Task: estimate the hybrid DFT (HSE06) result for a Si-for-B substitution in Li3BS3 (Pnma) (1 in 4).
Answer: calculated occupied-unoccupied gap 1.999 eV, total spin moment m_s of the cell 1 Bohr magnetons and max. atomic spin moment m_s 0.233 Bohr magnetons

Task: estimate the hybrid DFT (HSE06) result for a neutral Se vacancy (site 1 of 3) in nevskite (BiSe) (P-3m1) (36-atom cell).
Answer: calculated occupied-unoccupied gap 0.103 eV

Task: estimate the PBE+rVV10L result for CoRu15Ge8Si8 (P1).
Answer: calculated occupied-unoccupied gap 0.000 eV

Task: estimate the PBE+D4 result for CuPt-ordered In2PAs (R3m).
Answer: calculated occupied-unoccupied gap 0.068 eV

Task: estimate the HSE06+D3(BJ) result for a C-for-N substitution (site 4 of 4) in GaAl3N4 (P3m1) (under +3% of biaxial strain in the (0001) plane, 25% C).
Answer: calculated occupied-unoccupied gap 0.000 eV

Task: estimate the PBEsol0 result for a neutral N interstitial in GeSi2N4 (Cc) (28-atom cell).
Answer: calculated occupied-unoccupied gap 2.888 eV, total spin moment m_s of the cell 1 Bohr magnetons and max. atomic spin moment m_s 0.329 Bohr magnetons

Task: estimate the DFT (r2SCAN) result for a neutral Ge vacancy (site 2 of 4) in Ge2Si (P-1) (24-atom cell).
Answer: calculated occupied-unoccupied gap 0.000 eV

Task: estimate the DFT (LDA) result for a Si-for-As substitution (site 3 of 3) in In6PAs5 (P2) (1 in 10).
Answer: calculated occupied-unoccupied gap 0.000 eV

Task: estimate the PW91 result for a P-for-Si substitution (site 7 of 7) in GeSi7C8 (P3m1) (14.3% P).
Answer: calculated occupied-unoccupied gap 0.000 eV

Task: estimate the DFT (LDA) result for neutral As on the Ga site (site 5 of 5) in InGa5P2As4 (Pm) (24-atom cell).
Answer: calculated occupied-unoccupied gap 0.000 eV

Task: estimate the hybrid DFT (HSE06) result for a neutral Al vacancy (site 1 of 4) in InAl4Sb5 (Cm) (30-atom cell).
Answer: calculated occupied-unoccupied gap 0.000 eV

Q: What does r2SCAN+D3(BJ)-ATM give for a neutral In vacancy in CuPt-ordered InGaAs2 (R3m) (28-atom cell) (remark: doubtful: the moment doesn't fit the electron count, so bands are partly filled on this k-mesh)?
A: The calculated occupied-unoccupied gap is 0.000 eV.